DFT results

rev-vdW-DF2 run on SiHF2 on Ni-terminated δ-Ni2Si(100), axes b < a < c finished: shortest adsorbate-to-substrate Si–Ni bond distance = 2.24 Å, shortest adsorbate-to-substrate H–Ni bond distance = 1.59 Å, F-Si bond length of the adsorbed species = 1.61 Å, Si-H bond length of the adsorbed species = 1.71 Å